With PBE0-D3(BJ)//ωB97X-D3(BJ), we obtain for the reactant complex of the gas-phase ligand exchange RhCl3 + Al(C2H5)3 → Rh(C2H5)Cl2 + Al(C2H5)2Cl (singlet) (remark: not checked against measurements; a ground state's spin is unsure) an enthalpy at 298 K relative to the separated reactants of -133.5 kJ/mol.

Calculations on a Ga atom (bonded to 2 C and Cl) of gaseous chlorodimethylgallium (GaMe2Cl) (free molecule) with r²SCAN+rVV10 yield a bond length Ga-C of 1.94 Å and a bond length Ga-Cl of 2.17 Å.

Calculations on rock-salt CNb [Fm-3m, cubic] (at the r2SCAN equilibrium geometry) with PBEsol + Boltzmann transport with a constant mean free path (remark: the same calculation in r2SCAN missed its lab check) yield an apparent carrier density from the size of the mean Hall coefficient at 295 K of 7.15 ×10²² cm⁻³ and a Hall mobility at 295 K per nm of mean free path of 1.22 cm²/(V s).

With rev-vdW-DF2, we obtain for the reaction Ni(CH3CH(CH2)NCHCHNCH(CH3)CH3)(iPr-dad)* → Ni(iPr-dad)* + CH3CH(CH2)NCHCHNCH(CH3)CH3* on Ni-terminated δ-Ni2Si(100) (axes b < a < c) (iPr-dad: 1,4-diisopropyl-1,4-diazabutadiene) (remark: the barrier may be too low, as DFT didn't follow the whole path) a Ni-N distance in the transition state (breaking bond) of 3.01 Å, a magnitude of the transition state's imaginary frequency (rigid slab) of 39 cm-1, a net Bader charge on the adsorbate in the transition state of -0.76 e and a zero-point correction to the forward barrier of -0.02 eV.

Calculations on butylsilane adsorbed on methylated amorphous SiO₂ with 2.8 Si-CH₃/nm² and 1.4 OH/nm² (model of SiOCH) (1.45 nm² of surface per supercell) with optB88-vdW//r²SCAN+rVV10 (remark: not checked against measurements; one patch of a glass that a learned potential made; the slab may have a lower form) yield a molecular adsorption energy (negative if bound) of -0.83 eV.

Calculations on the magnesium–hafnium pair on the aluminum sublattice at the 180-degree (21-30) domain wall in wurtzite-type AlN (an IDB* broken by a kink at every 2.5 cells, which steps forward by shifting these kinks along, carrying one defect of charge 0 on every 82 Å² of wall, placed at (0.333, 0.667, 0) and (-0.667, -0.333, 0) in the cell of the non-polar parent) with r²SCAN+rVV10 (remark: not checked against measurements) yield a binding energy to the wall (positive if they attract) of 0.044 eV and a size of its energy difference between the two domains of 0.000 eV.

With optB88-vdW//rev-vdW-DF2, we obtain for the reaction CH3CHO* → CH3CO* + H* on Ru(10-15) (remark: the same calculation in rev-vdW-DF2 missed its lab check) an activation barrier from the adsorbed reactant of 0.13 eV and an energy of the transition state relative to the gas-phase reactant of -1.57 eV.

Calculations on the band of the symmetric N-H stretch of weakly hydrogen-bonded NH2 bonded to Ga (6 modes per cell) on GaN(0001), with NH2 on three in four of the top Ga atoms and NH3 on the rest (1.0 nm² cell) with r²SCAN+rVV10 (remark: the slab has an unscreened polarization field; rough for a hydrogen-bonded group) yield an anharmonic wavenumber (Morse estimate) of 3279 cm-1.

Calculations on a Siᵢ center in HfO₄Zr [Cmmm, orthorhombic] with r²SCAN with HSE06 band edges (remark: a lower state may be missing; the host's gap may be too narrow) yield a transition level above valence band (+2/-2) of 4.47 eV, a transition level below conduction band (+2/-2) of 0.83 eV, a transition level above valence band (-2/-4) of 4.54 eV and a transition level below conduction band (-2/-4) of 0.75 eV.

With scalar-relativistic ωB97M-V, we obtain for the isolated neutral F–Cu diatomic system (lowest electronic state found, relative to the separated-atom limit) (remark: not checked against measurements) an interaction energy (0.45 Å apart) of 689.4 eV, an interaction energy (0.5 Å apart) of 491.5 eV, an interaction energy (0.6 Å apart) of 266.2 eV, an interaction energy (0.7 Å apart) of 153.6 eV, an interaction energy (0.8 Å apart) of 91.10 eV and an interaction energy (0.9 Å apart) of 53.34 eV.

With scalar-relativistic ωB97M-V, we obtain for the isolated neutral H–Pd diatomic system (lowest state found, head-on (180° c.m. scattering), c.m. energies) (remark: not checked against measurements) a distance of closest approach (at 1000 eV) of 0.1923 Å and a distance of closest approach (at 3000 eV) of 0.1032 Å.

With r²SCAN+rVV10, we obtain for HfCl4 adsorbed on bare Si(111), with adatoms and rest atoms (2×2) (coverage 0.65 per nm², intact) (remark: this method missed its lab check; partly dissociated, with a bond stretched by over 18%; at best metastable, as a reacted form is lower in r2SCAN+rVV10) an adsorption energy (negative if bound) of -1.22 eV.

With rev-vdW-DF2, we obtain for AlH₂I on Al/Ir-terminated IrAl(110) (remark: this method missed its lab check on binding energies; a bond is so stretched that an adsorbate may be little more than its pieces) a harmonic free energy of adsorption at 10 Pa (200 °C) of -2.37 eV, a harmonic free energy of adsorption at 10 Pa (300 °C) of -2.12 eV and a harmonic free energy of adsorption at 10 Pa (400 °C) of -1.86 eV.

With DFT (r2SCAN), we obtain for W on Al's site in alpha-Al2O3 [R-3c] (remark: the spin is unsure) a unpaired electrons (charge +3) of 0.0, a unpaired electrons (charge +2) of 1, a unpaired electrons (charge +1) of 2, a unpaired electrons (charge 0) of 3, a unpaired electrons (charge -1) of 2 and a unpaired electrons (charge -2) of 1.

With a mean-field microkinetic model on rev-vdW-DF2 (worse than guessing on published processes), we obtain for thermal-mode ALD of NiSi, step 1 NiCl₂, step 2 SiH₂Cl₂, on the NiSi(111) growth surface with both Ni and Si in the terminating layer (doses: 10 Pa for 2 s then 100 Pa for 10 s, with 5 s purges) (remark: this model missed its lab check; growth from the precursor alone may be false; by-products leave only because the model's crowding weakens their binding; unlimited, CVD-like growth from an endless supply of gas; the amount may depend on the film's assumed reach) a net Ni growth per cycle (400 °C) of 33 atoms/nm² and a net Si growth per cycle (400 °C) of 27 atoms/nm².

Calculations on an O atom (bonded to 2 In and 1 Zn; to 2 In and 2 Zn without the defect; 3.04 Å from the defect) at interstitial H (charge -1; as H on metal; nearest metals Zn at 1.7 Å, Ga at 1.8 Å, In at 2.6 Å, Ga at 3.2 Å and Zn at 3.2 Å) in amorphous mixed oxide of indium, gallium and zinc in the atomic proportions 3:1:2 with DFT (r2SCAN) (remark: such values missed their lab check; a learned potential made the glass; usually not the lowest form at this charge) yield a quadrupole coupling C_Q of ¹⁷O of 3.61 MHz and a field-gradient asymmetry η of 0.58.